Calculated properties

- triclinic C22H30Cl4N8Pd (P-1, No. 2): hybrid DFT (HSE06) calculated energy gap 3.7 eV
- monoclinic K3Er2ScSe6 (C2/m, No. 12): hybrid DFT (HSE06) (remark: 4f levels left out) calculated energy gap 2.6 eV
- trigonal KPdAlF6 (P312, No. 149): hybrid DFT (HSE06) calculated energy gap 4.2 eV
- tetragonal LaCuON (P4/nmm, No. 129): DFT (r2SCAN) calculated energy gap 0.0 eV
- Ca3Fe2Ga2O10 (Pc): hybrid DFT (HSE06) calculated energy gap 1.5 eV
- orthorhombic AuGeS (Pca21, No. 29): hybrid DFT (HSE06) calculated energy gap 0.0 eV
- Ba3CoN2F (P4/mmm): hybrid DFT (HSE06) calculated energy gap 0.2 eV
- orthorhombic PuFeH5 (Immm, No. 71): DFT (r2SCAN) calculated energy gap 0.0 eV
- orthorhombic ZrAtBr2 (Ama2, No. 40): hybrid DFT (HSE06) calculated energy gap 0.7 eV
- monoclinic CuBSeS (Cc, No. 9): hybrid DFT (HSE06) calculated energy gap 2.4 eV
- monoclinic K3Li2AuF9 (C2/m, No. 12): hybrid DFT (HSE06) calculated energy gap 2.0 eV
- rhombohedral Fe2(PO4)3 (R-3c, No. 167): hybrid DFT (HSE06) calculated energy gap 0.4 eV
- monoclinic K3HgF7 (Cm, No. 8): DFT (r2SCAN) calculated energy gap 0.8 eV
- tetragonal Rb2Sc2Bi2S (I4/mmm, No. 139): hybrid DFT (HSE06) calculated energy gap 0.0 eV
- orthorhombic AgAu4Al (Cmmm, No. 65): hybrid DFT (HSE06) calculated energy gap 0.0 eV
- AgAlP2S6 (C2): hybrid DFT (HSE06) calculated energy gap 2.8 eV
- monoclinic Ag3GaS3 (P21/c, No. 14): hybrid DFT (HSE06) calculated energy gap 1.3 eV
- Ni8RhS8 (Fm-3m): hybrid DFT (HSE06) calculated energy gap 0.0 eV
- trigonal NaLiHfF6 (P-31c, No. 163): DFT (r2SCAN) calculated energy gap 8.4 eV
- triclinic C13H16Br2Zr (P-1, No. 2): hybrid DFT (HSE06) calculated energy gap 2.9 eV
- Cs2RbBi2Cl9 (P321): hybrid DFT (HSE06) calculated energy gap 3.9 eV
- BaMn3(P2O7)2 (P21/c): hybrid DFT (HSE06) calculated energy gap 5.2 eV
- Co2N (Pnnm): hybrid DFT (HSE06) calculated energy gap 0.5 eV
- orthorhombic ordered Ba0.5Sr1.5Si (Pmc21, No. 26): hybrid DFT (HSE06) calculated energy gap 0.5 eV